Calculated properties

crystal	case	functional	mean outward shift of the defect site's first shell of neighbours [Å]	largest shift of a host atom [Å]
gamma-gallium monoselenide	neutral Ga monovacancy (site 2 of 2), biaxially strained by -1% in the (0001) plane, cell of 28 atoms	PBE+D3(BJ)	-0.363	1.255